formula & case & method & nearest-neighbor distance from the molecule's N to surface Mo [Å] & maximum N-C bond strain in the molecule on adsorption [%] & Q$_{Bader}$(adsorbate) [e] \\
\hline
(110) face of molybdenum with a half monolayer of atomic oxygen adsorbed in threefold hollow positions (2×1 periodicity) & aniline adsorbed, surface cell area 1.12 nm² & r2SCAN+rVV10 & 2.40 & 3 & 0.15 \\